DFT results

an Al3Fe5(310) slab (space group Im-3m, No. 229) was studied in r²SCAN, where its surface energy equals 2.1 J/m^2. a Co2Th5(100) slab (space group C2/c, No. 15) (treated as non-magnetic) was studied in r²SCAN, where its surface energy equals 1.2 J/m^2. a TlSc3B(110) slab (space group Pm-3m, No. 221) was studied in PBEsol, where its surface energy equals 1.6 J/m^2. Within r²SCAN, a Sn2GaNb5(110) slab (space group I4/mcm, No. 140) is found to have a surface energy of 1.9 J/m^2. The (0001) surface of MnSn (space group P6/mmm) was studied in r²SCAN, where its surface energy equals 0.8 J/m^2. a half-Heusler yttrium platinum antimonide(210) slab was studied in r2SCAN+rVV10, where its surface energy equals 1.5 J/m^2. The (101) surface of MgPd2Ag (space group I4/mmm) was studied in PBEsol, where its surface energy equals 1.6 J/m^2. Within r²SCAN, a Cu4Ba3Sb4(601) slab (space group C2/m, No. 12) is found to have a surface energy of 0.5 J/m^2. Within r²SCAN, a Cu8HfMg3(0001) slab (space group R3m, No. 160) is found to have a surface energy of 1.4 J/m^2. Within r²SCAN, a Rh4Ni5(211) slab (space group I4/mmm, No. 139) is found to have a surface energy of 2.3 J/m^2. Within r²SCAN, a NaCl-type gadolinium(II) oxide(100) slab is found to have a surface energy of 1.0 J/m^2. a Mo8CdCa7Ba8F56(02-1) slab (space group P1, No. 1) was studied in r2SCAN+U, where its surface energy equals 0.5 J/m^2.